Crystal & Symmetry & Theory & Remark & Result \\
\hline
Cs4Y3USe8 & R-3m & r2SCAN+rVV10 & - & magnetisation 0.067 T \\
Zr3Pd3Sb4 & I-43d & r2SCAN & - & energy above hull 58 meV/atom; cohesive energy 4.71 eV/atom; density 8.58 g/cm³; formation energy with spin-orbit coupling -0.754 eV/atom \\
Pd6PtAu & C2/m & r2SCAN & - & elastic constant (C44) 75.1 GPa; elastic constant (C55) 49.3 GPa; elastic constant (C66) 71.8 GPa; elastic constant (C15) -20.1 GPa; elastic constant (C25) -0.7 GPa; elastic constant (C35) 19.4 GPa \\
V9Ir & C2/m & r2SCAN & - & electrons per atom (filled shells, V 3d) 4.0; band centre from the Fermi level (filled shells, V 3d) -1.45 eV; electrons per atom (filled shells, Ir 5d) 7.9; band centre from the Fermi level (filled shells, Ir 5d) -3.96 eV \\
La7RuCl12 & R-3 & r2SCAN+rVV10 & - & distance to the next valence band of its spin 0.19 eV \\
Ca2ZnBiAs & P2_1/m & r2SCAN+rVV10 & - & formation energy -0.92 eV/atom \\
La8Cu2Zn & C2/m & r2SCAN & - & field gradient Vzz (Cu) 4.19 ×10²¹ V/m²; field gradient's asymmetry (Cu) 0.68; quadrupole coupling size (Cu) 22.3 MHz; highest NQR line (Cu) 12.0 MHz; field gradient Vzz (Zn) -1.66 ×10²¹ V/m²; field gradient's asymmetry (Zn) 0.14 \\
ScTaRu2 & P4/mmm & r2SCAN & - & colour CIELAB (L*) 79; colour CIELAB (a*) -1; colour CIELAB (b*) 1; colour CIELAB (C*) 1 \\
C8H18Si2 & P2_1/c & r2SCAN+rVV10 & - & energy above hull 106 meV/atom; cohesive energy 4.20 eV/atom; density 1.02 g/cm³ \\
Co8N & Fm-3m & r2SCAN & metallic, and in good metals electrons carry most of the heat & electronic thermal conductivity by Wiedemann Franz at 300 K (PBEsol) 29 W/(m K); bulk over shear modulus 2.20; longitudinal sound speed 6.37 km/s; transverse sound speed 3.39 km/s; mean sound speed 3.79 km/s; Debye temperature 519 K; minimum lattice thermal conductivity 1.6 W/(m K) \\
La2Te2S & Cmc2_1 & r2SCAN+rVV10 & - & calculated least direct gap 1.52 eV; calculated band gap with spin-orbit coupling 1.36 eV \\
Ag2V2O7 & C2/m & r2SCAN & - & elastic constant (C44) 52.3 GPa; elastic constant (C55) 36.5 GPa; elastic constant (C66) 18.1 GPa; elastic constant (C15) 14.5 GPa; elastic constant (C25) 36.8 GPa; elastic constant (C35) 39.9 GPa \\
Rb2TmYTe4 & P2/m & r2SCAN+rVV10 & - & electron mass (along b) 0.45 m_e; electron mass (at 4° from a) 0.46 m_e; electron mass (at 4° from the normal to the ab plane) 0.75 m_e \\
RbZnIn2Br5 & I4/mcm & HSE06 & - & calculated band gap 2.72 eV \\
Sn(SH)I & C2/m & r2SCAN+rVV10 & - & field gradient Vzz (S) 11.0 ×10²¹ V/m²; field gradient's asymmetry (S) 0.46; quadrupole coupling size (S) 18.5 MHz; highest NQR line (S) 9.59 MHz; field gradient Vzz (I) 30.0 ×10²¹ V/m²; field gradient's asymmetry (I) 0.34 \\
HfNbMoAl & F-43m & r2SCAN & - & absorption of a small sphere in water (400 to 700 nm) 10 μm²/μm³; absorption of a small sphere in water (700 to 1350 nm) 4.0 μm²/μm³ \\
C14H13N5O5S & P-1 & r2SCAN+rVV10 & - & electron density of states mass 11 m_e; effective density of conduction states at 300 K 8.7e+20 per cm³; distance to the next conduction band 0.04 eV; hole mass 12 m_e; hole density of states mass 9.3 m_e; effective density of valence states at 300 K 7.1e+20 per cm³ \\
Mg11Au4In9 & Cmmm & r2SCAN & - & nearest neighbours (Mg–Au) 2.76 Å; nearest neighbours (Au–In) 2.94 Å; nearest neighbours (Mg–In) 3.05 Å \\
BaMg(CO3)2 & R-3c & r2SCAN & - & hole mass (in the ab plane) 2.1 m_e; hole mass (along c) 6.5 m_e \\
RbTbSeS & R3m & r2SCAN+rVV10 shifted to the HSE06 gap & - & refractive index at 589 nm (across c) 2.38; refractive index at 589 nm (along c) 2.25 \\
Hg3RuO2F6 & P-3m1 & r2SCAN+rVV10 & - & electron density of states mass 24 m_e; effective density of conduction states at 300 K 2.9e+21 per cm³; distance to the next conduction band of its spin 0.00 eV; hole density of states mass 29 m_e; effective density of valence states at 300 K 4e+21 per cm³; distance to the next valence band of its spin 0.73 eV \\
In3CrS6 & R3 & r2SCAN & - & distance to the next valence band of its spin 0.01 eV \\
Pd2PtTe2 & Ibam & r2SCAN & - & states at the Fermi level per eV per atom of its element (Pd 4d) 0.48; states at the Fermi level per eV per atom of its element (Pt 5d) 0.64; states at the Fermi level per eV per atom of its element (Te 5s) 0.068; states at the Fermi level per eV per atom of its element (Te 5p) 0.66 \\
LaMn2GeSi & I4mm & r2SCAN & - & formation energy -0.64 eV/atom \\